First-principles data

Crystal  Space group  Functional  Result
monoclinic intermetallic CoPt2  C2/m, monoclinic  HISS  V/N 14.6 Å^3/atom
rhombohedral SnGe4Se4Te  R3m, rhombohedral  DFT (LDA)  C33 58.88 GPa; C44 39.31 GPa; Hill-averaged Poisson ratio 0.235; longitudinal sound velocity vl (polycrystalline) 3.892 km s⁻¹; polycrystalline transverse sound velocity 2.291 km s⁻¹; ΘD (elastic) 265.0 K
Cd4SSe2Te  R3m  PET-OMat-S (machine-learned potential)  arithmetic mean of the Voigt and Reuss shear moduli 15.40 GPa; Young's modulus (Voigt–Reuss–Hill average) 41.30 GPa; C11 67.49 GPa; C12 31.96 GPa; C13 29.06 GPa; C33 73.55 GPa
RbSbTe2  R3m  DFT-r2SCAN  ΔEf -0.60 eV atom⁻¹